Simulation summary

[DFT-PBEsol] monoclinic Hf2ZrTiO8 (space group Pm): lattice parameter a = 5.323 angstrom, length of lattice vector b = 3.393 angstrom, c-axis lattice parameter = 7.571 angstrom
[rSCAN] rhombohedral Pb4SnTe5 (space group R-3m) (remark: doubtful: it includes the strain energy of another functional's geometry): ΔHf = -0.45 eV per atom
[DFT-PBE] In3BAs4 (space group Pm), Fe substituting for In (site 2 of 3), 8.33% Fe (remark: doubtful: the moment doesn't fit the electron count, so bands are partly filled on this k-mesh): cell spin magnetic moment = 3.742 μB, largest local magnetic moment (spin contribution) = 3.003 μB
[MACE-MPA-0 (machine-learned potential)] (110)-oriented fcc Ni surface, 6.1 Å film: surface energy per unit area = 3.04 J m⁻² [experiment: Ni (Fm-3m): mean surface energy 1.94 J/m² (at melting point, in vacuum, zero creep)]
[r2SCAN+rVV10] Sn3PbO4, freestanding sheet: calculated largest spacing between adjacent energy levels near the Fermi level = 3.124 eV, calculated energy gap between occupied and unoccupied states = 3.124 eV
[PET-OMat-S (machine-learned potential)] tetragonal HfZrN2 (space group P4/mmm), As_N (next to 2 Hf and 4 Zr), 1 in 16: substitution energy E_sub = 4.83 eV
[DFT-PBE] orthorhombic PdSeS (space group Pca21) (remark: doubtful: it includes the strain energy of another functional's geometry): ΔHf = -0.24 eV per atom
[DFT-PBE] (110)-oriented CsCl-type YRh surface, 4.8 Å film: electronic DOS in a window of about ±0.2 eV centered on the Fermi energy = 0.570 states/eV per atom
[MS2] (11-20)-oriented rhombohedral W6Mo surface (space group R-3), 17.9 Å film: calculated VBM–CBM gap = 0.00 eV
[r2SCAN+D3(BJ)] tetragonal Ca2ZrTiO6 (space group I4/m): mean atomic volume = 12.0 Å^3/atom
[DFT (LDA)] Sr2HfZrO6 (space group I4/m): conduction-band effective mass = 0.65 m_0
[DFT-PBE] Co2NiAl (space group I4/mmm), (100) surface, 5.3 Å film: electronic DOS in a window of about ±0.2 eV centered on the Fermi energy = 1.371 states/eV per atom, spin polarisation near the Fermi level = -73.02 %, largest local magnetic moment (spin contribution) = 1.437 μB
[DFT-PBE] monoclinic AuCu3Sn4 (space group P2/m), Sn_Cu^0 (site 1 of 3), 32-atom cell: mean outward relaxation of the nearest neighbours around the defect = 0.180 angstrom, maximum change in position of a host atom = 0.230 angstrom
[PBE+D3(BJ)] monoclinic NbSnSeS3 (space group Pm): ΔHf = -0.70 eV per atom
[r2SCAN+D3(BJ)] tetragonal SrCu2Sb2 (space group P4/nmm), Cu_Sb^0 (5-fold site), 30-atom cell, from the pure elements (remark: doubtful: it includes the strain energy of another functional's geometry): formation energy = 2.27 eV
[PW91] (11-20)-oriented trigonal TiSiC2 surface (space group P3m1), 8.1 Å film: CBM depth below vacuum = 3.37 eV
[DFT-PBE] trigonal CdZnO2 (space group P3m1): B0 = 103 GPa
[LAK] tetragonal MgCdF4 (space group P4/mmm), Mg_Cd^0, 24-atom cell, from the pure elements (remark: doubtful: it includes the strain energy of another functional's geometry): formation energy = -3.27 eV
[PBE+D3(BJ)] Fe2SeTe (space group P4/nmm): magnetization M = 0.94 μ_B/atom
[DFT-PBE] monoclinic Ga3Al2PSbAs3 (space group Cm): average bond length from As to its 4 closest atoms = 2.495 angstrom, average bond length from Sb to its 4 closest atoms = 2.644 angstrom
[DFT-PBEsol] monoclinic NbPSe (space group C2/m) (remark: doubtful: the average over energy may be far from the value at the Fermi level itself, and can even change the other way): electronic DOS in a window of about ±0.4 eV centered on the Fermi energy = 0.494 states/eV per atom
[DFT-PBE] (11-20)-oriented trigonal Cd2SSe surface (space group P3m1), 4.3 Å film: surface energy per unit area = 0.22 J m⁻²
[DFT-PBEsol] CrCo, (110)-cut slab, about 9 Å thick ({100} on the underlying cubic axes), with W for the outermost Cr: electronic DOS in a window of about ±0.2 eV centered on the Fermi energy = 1.174 states/eV per atom
[rev-vdW-DF2] W2GeSi3 (space group Amm2), (010) surface, 9.1 Å film (remark: doubtful: it includes the strain energy of another functional's geometry): surface energy per unit area = 2.30 J m⁻²